Computed values

## alpha-aluminum oxide (R-3c), substitutional magnesium on the aluminum site complexed with hydrogen at an interstitial site, net spin 0 μB at charge 0 and 1 μB at charge -1, in a metastable form at charge 0
DFT (r2SCAN) results
remark: one charge is never the lowest (negative U); such values missed their lab check
E_rel (q = 0, from the q = -1 geometry): 3.83 eV

## rutile (titanium dioxide), substitutional copper on the titanium site, charge -3, atom: Ti with 6 O at 1.84 to 2.05 Å, 3.5 Å from the defect
r2SCAN ΔSCF results
remark: such values missed their lab check, which had only other elements
initial-state Ti 2p binding-energy shift with respect to the pristine crystal: -0.35 eV

## interstitial oxygen in amorphous gallium zinc oxide (Ga:Zn = 1:2), at a site where it rests at charge 0 as a peroxide ion, with O bonded to Ga at 1.86 Å, Zn at 2.09 Å, and O bonded to Zn at 1.91 Å, Zn at 2.12 Å, Fermi level at the conduction band minimum, against ½O2
HSE06 (relaxed in HSE06) results
remark: a learned potential made the glass; not checked against measurements, and a related check on crystals missed; one site in one model; includes a lasting rearrangement of the glass; a lower form of another sort isn't counted
energy required to form the defect in charge state -1: 0.13 eV

## amorphous GaZnO_x (Ga/Zn = 1/1), O atom (bonded to 1 Ga and 3 Zn; 2.87 Å from the defect) at an O vacancy holding one H (charge +1; as H on metal; the missing O was bonded to 2 Ga and 1 Zn; nearest metals Ga at 1.8 Å, Zn at 2.1 Å, Ga at 2.8 Å, Zn at 2.9 Å and Ga at 3.2 Å)
LAK on r2SCAN geometries results
remark: such values missed their lab check; a learned potential made the glass; the sign means little, as η is near 1
¹⁷O quadrupole coupling constant (C_Q): -3.90 MHz

## InGaZnO4 quenched into the amorphous state at 270 K ps⁻¹, O atom (neighbours Zn at 1.96 Å (which has 4 O), Zn at 2.02 Å (4 O), Zn at 2.06 Å (4 O), In at 2.22 Å (5 O)), defect-free, quenched sample 6, 1 eV broadening, energy scale calibrated to ZnO's measured peak
r2SCAN with a full core hole results
remark: such values missed their lab check; a learned potential made the glass
O K-edge onset energy (σ = 0.25 Mb): 531.70 eV
center of gravity of the O K-edge absorption from 528 to 548 eV: 538.22 eV
1st peak energy in O K-XANES (of 3 peaks): 533.9 eV
O K-edge absorption peak energy (2nd of 3 peaks): 540.2 eV
energy of the 3rd of 3 peaks in the O K-edge XAS spectrum: 544.2 eV

## homogeneous gas reaction in which PtH(CH3)(CO)2 and BH3 swap ligands to yield PtH2(CO)2 and BH2CH3
ωB97X-D3(BJ) results
change in entropy from reactants to products at 298 K and 1 bar: 16.7 J/(mol K)
reaction zero-point energy change ΔE_ZPE: 1.0 kJ/mol

## antipolar orthorhombic (Pbca) Hf0.5Zr0.5O2 with Ho on 12.5% of the cation sites and compensating vacancies on 3.12% of the O sites, stress-free, one quasi-random Hf14Zr14Ho4O62 cell
DFT (LDA) results
remark: not checked against measurements
total energy relative to the ferroelectric orthorhombic phase (Pca21): 0.0 meV per formula unit

## InP (indium phosphide), substitutional oxygen on the phosphorus site complexed with substitutional silicon on the indium site, charge +1, spin 1/2, about Cs symmetry, nucleus: In with 3 P at 2.54 to 2.56 Å, with the most spin, mean of 2 alike
r2SCAN on HSE06 geometries results
remark: this charge is never the stable one
site spin magnetisation (Voronoi-cell integration): 0.209 electrons

## beta-Ga2O3 (C2/m), Mg on Ga's site next to Zn on Ga's site, in its lowest form at each charge
DFT (r2SCAN) results
remark: the pair may not be bound; not checked against measurements
relaxation volume at charge -2, Fermi level at the top of the valence band: 6.6 Å³
ΔV_rel (q = -2, EF = EC): -7.8 Å³
strain derivative of the defect formation energy, dE_f/dε, for biaxial tension in the (001) plane, q = -2, EF at the VBM: -110 meV/%
formation energy change per unit tensile strain under [100] uniaxial stress, q = -2, EF at the valence band maximum: -29 meV/%

## gas-phase oxidative addition Ru(dmbd)(CO)2 + GeH4 → RuH(GeH3)(dmbd)(CO)2, dmbd: 2,3-dimethylbutadiene
ωB97M-V//ωB97X-D3(BJ) results
remark: this method missed its lab check on transition metals' reaction enthalpies; the bond is only partly broken in the product
H(products) − H(reactants) at 298 K: -112.4 kJ/mol
ΔG_rxn (100 °C, 1 bar): -50.9 kJ/mol
ΔG_rxn (200 °C, 1 bar): -34.6 kJ/mol
ΔG_rxn (300 °C, 1 bar): -18.5 kJ/mol
ΔG_rxn (400 °C, 1 bar): -2.7 kJ/mol

## clean Rh(111), band of the symmetric C-H stretch of CH3 bonded to Al (one mode per cell) at the reacting site before the step Cl* + AlMe2* → AlMe2Cl (earlier: AlMe2Cl monomer dissociates at its bond to Cl), 1.0 nm² cell
r2SCAN+rVV10 results
remark: such values missed their lab check in r2SCAN+rVV10
harmonic vibrational wavenumber ν̃: 3008 cm^-1
anharmonic frequency (Morse estimate): 2879 cm^-1
harmonic freq. (deuterated, H → D): 2158 cm^-1

## SnO2 (amorphous), reaction Sn-O + H2 → Sn-H + H-O of one molecule with one Sn-O bond, at one 2.05 Å bond picked for a low transition state, with the attacked Sn bonded to 5 O, and the leaving O to 3 Sn at angles of 102° and 131° to the bond
rev-vdW-DF2 on r2SCAN+rVV10 geometries results
remark: not checked against measurements; a learned potential made the glass; other bonds change too; the search is unsure in glasses with a metal
energy of the molecular precursor state relative to the gas-phase molecule plus the empty glass: 0.67 eV

## bare tetragonal SrTiO3(001), TiO2-ended, ordered monolayer of the carboxylic acid C7H6O2 (R-COOH → RCOO* + H*, R = phenyl, H* on a surface anion), 4.95 molecules per nm², 3 per cell
optB88-vdW on rev-vdW-DF2 geometries results
remark: not checked against measurements
monolayer formation energy per molecule from the uncoated substrate and the vapor (negative values favorable): -2.31 eV

## amorphous indium gallium zinc oxide with an atomic ratio of In:Ga:Zn = 5:1:6, O atom (of those within 4 Å) whose 1s level changes most at an O vacancy holding two H (charge 0)
HSE06 on r2SCAN geometries results
remark: such values missed their lab check; a learned potential made the glass; some sites include a lasting rearrangement of the glass
¹⁷O NMR quadrupolar coupling magnitude abs(C_Q), averaged over 6 sites: 2.40 MHz
minimum absolute nuclear quadrupole coupling constant C_Q of oxygen-17 among 6 sites: 1.51 MHz
maximum magnitude of the ¹⁷O quadrupolar coupling constant C_Q over 6 sites: 3.27 MHz
1σ dispersion in the magnitude of C_Q (e²qQ/h) for ¹⁷O over 6 sites: 0.61 MHz

## amorphous In-Ga oxide (In:Ga = 2:1), Ga atom (bonded to 4 O at 1.82 to 1.86 Å), defect-free, quenched sample 8
LAK on r2SCAN geometries results
remark: such values missed their lab check; a learned potential made the glass
NQCC C_Q for Ga-71: 16.2 MHz

## Cl-doped amorphous In-Ga-O (one Cl_O, In:Ga = 3:1), at an O site originally bonded to In at 2.15 Å, In at 2.16 Å, In at 2.17 Å, In at 2.21 Å
HSE06 (relaxed in HSE06) results
remark: a learned potential made the glass; not checked against measurements; one site in one model; includes a lasting rearrangement of the glass
Fermi level, counted upwards from the conduction band minimum, at which the ion takes two electrons and parts into a neutral O vacancy and a distant ion (charge +1): 1.10 eV

## F on O's site in amorphous In-Zn oxide (In:Zn = 1:2), at an O site originally bonded to Zn at 1.92 Å, Zn at 1.99 Å, Zn at 2.06 Å, In at 2.28 Å
hybrid DFT (HSE06) results
remark: a learned potential made the glass; not checked against measurements; one site in one model; includes a lasting rearrangement of the glass
Fermi level, counted upwards from the conduction band minimum, at which the ion takes two electrons and parts into a neutral O vacancy and a distant ion (charge +1): 0.89 eV

## ZnO(10-10) (wurtzite, P6_3mc, clean surface), etch step Cl2(g) → Cl (on 1 O and 1 Zn) + Cl (on 2 Zn), with the surface's Zn-O formed, and Zn-O parted (Cl2 breaking its Cl-Cl bond), 1.34 nm² cell
r2SCAN+rVV10 results
remark: charges from the smooth valence density
Bader charge QB (reacting Zn, TS): 1.23 e
Bader charge QB (reacting O, TS): -0.90 e

## clean Al(111), surface Al atom (bonded to 6 Al, and to F of the adsorbate; 0.4 Å above the adsorbate-free surface's top heavy atom) beside intact adsorbed WF6, coverage 0.91 per nm²
RPBE ΔSCF on r2SCAN+rVV10 geometries results
remark: its lab check passed, but had no case like this; partly dissociated, with a bond stretched by over 18%; at best metastable, as a reacted form is lower
BE(Al 2p3/2) relative to the Fermi edge with single-line experimental calibration: 73.24 eV
binding energy offset of the aluminum 2p3/2 photoemission peak from the substrate's own peak: 0.59 eV

## amorphous InZnO_x (In/Zn = 1/3), Zn atom (bonded to 3 O; to 4 O without the defect; 3.38 Å from the defect) at an O vacancy holding two H (charge +2; as one H on metal and a hydroxyl; the missing O was bonded to 4 Zn; nearest metals Zn at 1.9 Å, Zn at 1.9 Å, Zn at 2.1 Å, Zn at 3.2 Å and Zn at 3.4 Å)
LAK on r2SCAN geometries results
remark: such values missed their lab check; a learned potential made the glass
⁶⁷Zn NMR quadrupolar coupling parameter C_Q: 55.0 MHz

## GaN (gallium nitride), substitutional scandium on the gallium site complexed with the nitrogen self-interstitial, in its lowest form at each charge
hybrid DFT (HSE06) results
remark: not checked against measurements
CTL (+1/0) referenced to the valence band edge, cell volume changed hydrostatically by -1.5%: 1.365 eV
CTL (+1/0) referenced to the valence band edge, cell volume changed hydrostatically by +1.5%: 1.420 eV
defect level E(+1/0) − Ev, (001) biaxial strain of -2%: 1.183 eV
defect level E(+1/0) − Ev, (001) biaxial strain of +2%: 1.445 eV
thermodynamic transition level (+1/0) relative to the valence band maximum, uniaxial stress along [100] giving -1% strain, energetically preferred orientation: 1.312 eV
thermodynamic transition level (+1/0) relative to the valence band maximum, uniaxial stress along [100] giving +1% strain, energetically preferred orientation: 1.385 eV

## Ge(111), with one F on each top Ge atom, etch step (*Ge)2GeF2 + Cl2(g) → (*Ge)GeClF2 + *GeCl (Cl2 breaking the Ge-Ge back bond; once the site has reacted with 1 F2), 1.25 nm² cell
RPBE//r2SCAN+rVV10 results
remark: r2SCAN+rVV10 missed its lab check on barriers; a lower path may exist; an adsorbed atom starts beneath the surface; other bonds change too
energy barrier for the back reaction: 1.77 eV

## substitutional N at the C dangling-bond site (three Si neighbours) near the interface between Al2O3 and 4H-SiC(0001), 1.0 Å into the 4H-SiC from interface 2, the C face, (000-1), of 4H-SiC against Al2O3
HISS results
remark: one site in one model; shallow levels aren't counted
stable net charge throughout the forbidden gap of the 4H polytype of SiC: 0.00 e

## m-zirconium dioxide, substitutional calcium on the zirconium site complexed with substitutional titanium on the zirconium site, charge -1, spin 1/2, about C1 symmetry, nucleus: Ca with 7 O at 2.20 to 2.56 Å, part of the defect, 4.54 Å from the atom with the most spin
PBEsol on HSE06 geometries results
remark: this charge is never the stable one; the isotropic part lacks core polarization
⁴³Ca Fermi contact coupling: -3.25 MHz
anisotropic ⁴³Ca hyperfine constant b (A∥ = a + 2b): -0.82 MHz